the CoNi4Cu5 (1 1 0) surface (space group C2/m) (film thickness 10.1 Å) was studied in GGA-PBEsol, where its E_surf equals 2.39 J/m².